Calculated properties

* SnRe₃S₄Te₄ (space group R3m, no. 160), neutral Sn-on-Te antisite defect (next to 2 Re and 1 Sn), relative to the pure elements, supercell of 24 atoms: AM05 (remark: doubtful: it includes the strain energy of another functional's geometry) defect formation energy 0.85 eV
* Al₃CuIr₂Hf₃ (space group P6̄2m, no. 189): DFT (PBEsol) lowest q = 0 optical phonon frequency ν_opt (minus sign if imaginary) 100.6 cm^-1
* wolframite-type InVO4 (space group P2/c), Re substituting for In, 1 in 4: sX-LDA calculated energy separation between the highest filled and lowest empty states 0.983 eV, net magnetic moment of the simulation cell (spin only) 4 μB, largest local magnetic moment (spin contribution) 3.066 μB
* VHfSe₃Te (space group Cm, no. 8), two-dimensional (2D) nanosheet, 1L: rVV10 average DOS within approximately ±0.2 eV of the Fermi level 0.509 states/eV per atom, spin polarisation of the electronic states near the Fermi level 72.57 %, largest local magnetic moment (spin contribution) 1.382 μB
* Al₃Cu₂Y (space group P6/mmm, no. 191): r2SCAN+D3(BJ)+SOC average DOS within approximately ±0.4 eV of the Fermi level 0.256 states/eV per atom
* ThCr2Si2-type Ru₂BaAs₂: r2SCAN meta-GGA mean atomic volume 21.5 Å^3/atom
* Mn2Fe3Ni2 (space group C2/m), (100) surface, 14.8 Å film: PET-OMat-S (machine-learned potential) (remark: not the ground state) surface energy γ 2.38 J m-2
* CdAg₂SiTe₄ (space group I4̄2m, no. 121), (100) slab, slab thickness = 15.7 Å: HSE06 hybrid DFT avg. NN distance rNN 2.605 Å, film thickness (nucleus to nucleus) 15.97 Å, shortest interatomic distance d_min 2.460 Å
* NiFe₃ (space group P2/m, no. 10), substitutional Co impurity at the Fe site (8-fold site), 4.17% Co substitution: r2SCAN meta-GGA average DOS within approximately ±0.4 eV of the Fermi level 0.660 states/eV per atom, spin polarisation of the electronic states near the Fermi level -58.78 %, net magnetic moment of the simulation cell (spin only) 72.17 μB, largest local magnetic moment (spin contribution) 2.916 μB
* TaNbW4Mo2 (space group P-4m2), neutral B interstitial, 32-atom cell: HISS average DOS within approximately ±0.4 eV of the Fermi level 0.331 states/eV per atom
* V₂Si₂O₇ (space group Fd3̄m, no. 227), substitutional N impurity at the O site (next to 2 Si), 1 out of 28: r2SCAN meta-GGA a-axis length 9.122 Å, average bond length at the dopant site (2 nearest neighbors) 1.800 Å, relative variation of the volume per atom 0.216 %
* K2TlBr3 (space group Immm), (001) surface, 20.9 Å film: HSE06 hybrid DFT surface energy γ 0.22 J m-2